Calculated properties

r²SCAN run on Rh3Pt4 (Immm), +2.4% uniaxial strain along [001], other dimensions held finished: average DOS within approximately ±0.2 eV of the Fermi level = 1.785 states/eV per atom, strain energy Es = 9.801 meV atom⁻¹, applied uniaxial stress (σ > 0 for tension) = 8.395 GPa
GGA-PBEsol run on AgMnTe2 (R3m, no. 160) (remark: not the ground state) finished: average DOS within approximately ±0.2 eV of the Fermi level = 0.518 states/eV per atom, Fermi velocity averaged over the Fermi surface = 3.923 10⁵ m/s, largest local magnetic moment (spin contribution) = 3.713 μ_B, orbital moment m_orb of the most strongly magnetic element = 0.060 μ_B
HSE06+D3(BJ) run on C10H6Cl2AuI4N2 (P-1), -3% biaxial strain in the (001) plane finished: calculated bandgap energy = 0.00 eV
SevenNet-0+D3(BJ) (machine-learned potential) run on BeZnSiGeAs4 (P1, no. 1) finished: G_VRH = 17.86 GPa, modulus of elasticity (Hill average) = 49.07 GPa, maximum phonon frequency at Γ (simulation cell) = 463.6 cm-1, total-energy difference E − E(ordered I-4) = 0.229 meV atom⁻¹, Poisson's ratio νH in the Hill approximation = 0.374, longitudinal acoustic velocity (polycrystalline average) = 4.280 km s⁻¹
HSE12s run on Ta2W3Mo2 (R-3m, no. 166), ε_biax = -2% in the (0001) plane finished: average volume per atom = 15.9 Å^3/atom
GGA-PBEsol run on GeSnSTe (R3m, no. 160) finished: calculated bandgap energy = 0.22 eV
r²SCAN run on CrWN2 (Pmm2, no. 25), +1.6% (001) biaxial strain, out-of-plane dimension fixed finished: avg. NN distance rNN = 2.128 angstrom, shortest center-to-vertex distance in the W coordination polyhedron = 2.123 angstrom, distance from W to its farthest first-shell neighbor = 2.165 angstrom
r²SCAN run on NaSrPbNbO6 (F-43m, no. 216) finished: calculated lowest direct band-gap energy E_dir = 2.295 eV
SCAN run on TaNbCo3Al3 (P4mm, no. 99), ε_biax = +2% in the (001) plane finished: calculated bandgap energy = 0.00 eV
HSE run on silver lanthanum tungstate (I-4, no. 82), uniaxially strained by +1% along [110] finished: calculated bandgap energy = 4.75 eV
r²SCAN run on WMo5N3 (P3m1, no. 156), ε_biax = +2% in the (0001) plane finished: average volume per atom = 12.2 Å^3/atom
SOGGA run on BaIrRhO6 (P-31m, no. 162) finished: average DOS within approximately ±0.4 eV of the Fermi level = 0.637 states/eV per atom, electron spin polarization in an energy window around EF = -0.33 %, largest local magnetic moment (spin contribution) = 0.049 μ_B
DFT-LDA run on Fe2Pd3Pt2Ni (Amm2, no. 38), uniaxially strained by -4.5% along [010] finished: net spin moment = 0.92 Bohr magnetons per atom
HSE06+BSE run on CaLu2ZrO6 (R3, no. 146) (remark: doubtful) finished: binding energy of the lowest Q = 0 exciton = 0.760 eV, first bright exciton energy EX = 5.532 eV, refractive index at λ = 589 nm from the Bethe–Salpeter equation = 2.063
v2-sregTM run on tungsten telluride (P63mc, no. 186), cell parameters taken from PtTe2 (remark: doubtful: the average over energy may be far from the value at the Fermi level itself, and can even change the other way) finished: average DOS within approximately ±0.2 eV of the Fermi level = 0.736 states/eV per atom
HSE run on RuPt2Ni2Ga5 (P4mm, no. 99) finished: average DOS within approximately ±0.2 eV of the Fermi level = 0.250 states/eV per atom